With r2SCAN on HSE06 geometries, we obtain for Pd on Zr's site in monoclinic ZrO2 (space group P21/c) (charge +1, spin 1/2, about C1 symmetry, nucleus: Zr with 7 O at 2.05 to 2.36 Å, 2.36 Å from the atom with the most spin) (remark: hardly checked against measurements for such a metal; a lower, rearranged state exists; the isotropic part is numerically unsure by about 3 MHz; the isotropic part lacks core polarization; in a test radical the isotropic part was over 25% off the all-electron value) an isotropic ⁹¹Zr hyperfine coupling a of 7.01 MHz.